First-principles data

[DFT (r2SCAN)] amorphous phase of In-Ga-Zn-O with 2:3:1 cation stoichiometry, Ga atom (bonded to 5 O at 1.90 to 2.00 Å), quenched, defect-free, sample ID 4 (remark: such values missed their lab check; a learned potential made the glass): ⁷¹Ga quadrupolar coupling constant C_Q = -15.7 MHz, asymmetry parameter η of the electric field gradient tensor = 0.86
[DFT (PBEsol)] TiN(111), with a full layer of O in the places of the next N, band of the skeletal bend at Ti bonded to three N and three O (mixed with the motion of the slab's own bonds; 5 modes per cell), 0.9 nm² cell (remark: such values missed their lab check in r2SCAN+rVV10; an idealized termination; less sure, as it couples to atoms that were held): intensity-weighted average harmonic wavenumber = 319 cm-1
[r²SCAN+rVV10] Ru(0001), with a quarter layer of O in hcp hollows (2×2), band of the antisymmetric C-H stretch of CH3 bonded to C (mixed with the antisymmetric C-H stretch of CH2 bonded to C and Zn; the lower in wavenumber of 2 such; 3 modes per cell) at the reacting site after the step ZnEt2 → ZnEt* + Et*, lateral cell size 1.0 nm² (remark: the product may have lower forms): avg. bond length (stretching bonds) = 1.095 angstrom, bond-parallel Cartesian force constant k∥ between the two bonded atoms = 29.1 eV/Å², relative contribution of the named vibration to the band = 65 %
[RPBE//rev-vdW-DF2] the reaction Ni(CH2CHCH2)(Cp)* → Ni(CH2CHCH)(Cp)* + H* on Ni-terminated δ-Ni2Si(100) (axes b < a < c) precovered with 5.7 CH3 per nm², 1.05 nm² cell (remark: the layer rearranges into a higher form than its reference, and a lower one may exist; the reactant is unbound in this method, so this means little): forward barrier Ea,fwd, referenced to the adsorbed reactant = 1.73 eV
[DFT (PBEsol)] Mo (space group Im-3m), ordered alloy with Zr on 1 of 16 Mo sites, neutral Mo15Zr cell of symmetry Pm-3m: average cell edge a reduced to the host unit cell = 3.149 angstrom
[r²SCAN ΔSCF on r²SCAN+rVV10 geometries] bare β-Si3N4(0001), C atom (bonded to O and W; one of 3 alike) of intact adsorbed W(CO)6, coverage 0.67 per nm² (remark: its lab check passed, but had no case like this; the surface is metastable, as it has a lower form): BE(C 1s) relative to E_vac of the surface prior to adsorption (single-line experimental calibration) = 290.21 eV
[hybrid DFT (HSE06)] monoclinic HfO2 (space group P21/c), complex of scandium substituting for hafnium and sulfur substituting for oxygen, charge 0, spin 1/2, on the O site with 3 Hf at a mean 2.08 Å, about C1 symmetry, nucleus: O with 4 Hf at 2.15 to 2.26 Å, 2.84 Å from the atom with the most spin (remark: this charge is never the stable one): a_iso(¹⁷O) = -16.5 MHz, anisotropic ¹⁷O hyperfine coupling constant b (A∥ = a + 2b) = -6.90 MHz, ¹⁷O quadrupolar coupling constant CQ = -0.58 MHz, ηQ = 0.34, atomic spin population (Voronoi partitioning) = 0.046 electrons, atomic s spin population ρs (PAW sphere) = 0.002 electrons
[optB88-vdW//rev-vdW-DF2] the reaction H2* + Cl* → HCl* + H* on Ir(111) precovered with 7.8 Cl per nm², 1.03 nm² cell (remark: not checked against measurements; the search may have missed a lower arrangement of the layer): energy change of the surface reaction, each species adsorbed on its own = -0.14 eV
[rev-vdW-DF2//r²SCAN+rVV10] ClF3 adsorbed on hydroxylated bixbyite Y2O3(111), with 3.1 bridging OH per nm², coverage 0.52 per nm², reacted: split into F2Cl (on O and Y) and F (on Y), 1 Cl-F bond opened (remark: not checked against measurements; other products may be lower): E_ads for reactive adsorption from the gas phase (negative if exothermic) = -4.35 eV
[r²SCAN+rVV10//rev-vdW-DF2] decomposition of surface-bound PtF2 to surface-bound PtF and fluorine adatom on Pt(111) (remark: this method puts whole depositions too far uphill): energy change of the surface reaction, each species adsorbed on its own = 0.13 eV
[BEEF-vdW on rescaled rev-vdW-DF2 geometries] Si-terminated tetragonal WSi2(112) with subsurface interstitial P, 1.2 P nm⁻², minimum-energy site for 2.15 Å ≤ depth ≤ 4.3 Å (remark: the same calculation in rev-vdW-DF2 missed its lab check on pure metals; metastable, as a structure with a displaced host atom lies over 1 eV lower): ΔE_abs for PH3(g) → P(abs) + 3/2 H2(g) (negative if exothermic) = 5.60 eV, relative energy (on-surface phosphorus taken as zero) = 6.64 eV
[DFT (PBEsol)] α-cristobalite SiO2(101) slab bearing 4.9 single silanols (≡Si-OH) per square nanometer of surface, band of the bend of OH bonded to Si (the lower in wavenumber of 2 such; one mode per cell) at the reacting site after the step O-Ru(EtCp)* + N2H4 → O-Ru(NHNH2)* + EtCpH (earlier: Ru(EtCp)(dmpd) binds at O-H and loses dmpd as Hdmpd; dmpd = 2,4-dimethylpentadienyl), lateral cell size 1.6 nm² (remark: not checked against measurements; the product may have lower forms): IIR per cell (E ⊥ surface) = 8.4 km/mol